Simulation summary

compound  case  theory  remark  peak cross-section of the O K-edge absorption (1st of 2 peaks) [Mb]  peak cross-section of the O K-edge absorption (2nd of 2 peaks) [Mb]
amorphous InGaZnO4  O atom (neighbours Ga at 1.85 Å (which has 4 O), Zn at 2.11 Å (4 O), Zn at 2.14 Å (4 O), In at 2.17 Å (6 O)), defect-free, quenched sample 2, 1 eV broadening, energy scale calibrated to ZnO's measured peak  r2SCAN with a full core hole  not checked against measurements; a learned potential made the glass  1.31  0.85